DFT results

Task: estimate the the study of doping limits (r2SCAN, against HSE06's band edges) result for tetragonal ordered GaSb0.5P0.5 (I-42d, tetragonal).
Answer: n-type dopability limit below the conduction-band minimum (CBM) 0.08 eV and p-type doping limit above the VBM -0.76 eV

Q: What does the study of doping limits (r2SCAN, against HSE06's band edges) give for tetragonal CdGaAlTe4 (I-4, tetragonal)?
A: The n-type dopability limit below the conduction-band minimum (CBM) is 0.49 eV, the p-type doping limit above the VBM is 0.43 eV and the larger of the n-type and p-type doping limits is 0.49 eV.

Task: estimate the the study of doping limits (r2SCAN+rVV10, against HSE06's band edges) result for tetragonal Ba2InO3I (P4/nmm, tetragonal).
Answer: n-type dopability limit below the conduction-band minimum (CBM) 0.38 eV and p-type doping limit above the VBM 0.89 eV

Task: estimate the the study of doping limits (r2SCAN, against HSE06's band edges) result for monoclinic BeSnAsP (Cc, monoclinic).
Answer: n-type dopability limit below the conduction-band minimum (CBM) 0.08 eV and p-type doping limit above the VBM -0.18 eV